Task: estimate the PBEsol result for In_Zn (site 1 of 2) in CrZn6 intermetallic in I4/mmm, tetragonal (1 in 24).
Answer: energy of substitution 0.1 eV

Task: estimate the r2SCAN result for neutral V_Zr (12-fold site) in zirconium palladium telluride (Zr6PdTe2) in P31m, trigonal (27-atom cell).
Answer: DOS within ~0.4 eV of E_F 0.723 states/eV per atom

Task: estimate the r2SCAN result for neutral V_S in chromium silver sulfide (CrAg3S4) in I-42m, tetragonal (32-atom cell).
Answer: DOS within ~0.4 eV of E_F 0.383 states/eV per atom and spin polarization around the Fermi energy 62.95 %

Task: estimate the r2SCAN result for the (001) surface plane of bismuth gallium oxide (BiGaO3) in P21/c, monoclinic (3.8 Å film).
Answer: E_vac − E_CBM 2.4 eV

Q: What does SevenNet-l3i5 (machine-learned potential) give for HfNbTi2O8 in Cmmm?
A: The bulk modulus B_0 is 204 GPa.

Q: What does PET-MAD-S 1.6 (machine-learned potential) give for neutral V_Y (17-fold site) in Y3Zn9Al2 intermetallic in C2/m, monoclinic (28-atom cell, from the pure elements)?
A: The ΔE_f is 3.4 eV.

Q: What does HSE06 give for the (10-10) surface plane of RhCu5 intermetallic in R32, rhombohedral (5.1 Å film)?
A: The work function Φ is 4.5 eV.

Q: What does PBEsol give for LiAg2VS3Se in Cm, monoclinic?
A: The volume is 26 Å³ per atom.